{"formula": "adsorbate-free Ru (0001) facet", "case": "surface Ru atom (bonded to H and 9 Ru; level with the adsorbate-free surface's top heavy atom; one of 3 alike) beside the adsorbed product of the step H2O → OH* + H* (H2O dissociates at a bond to H), coverage 0.99 × 10¹⁴ cm⁻²", "xc": "PBEsol ΔSCF on r2SCAN+rVV10 geometries", "remark": "the product may have lower forms", "core-level Ru 3d5/2 binding energy (from the Fermi level, calibrated to one measured line) [eV]": 279.72, "core-level Ru 3d5/2 binding-energy shift (relative to the substrate's own line) [eV]": -0.27}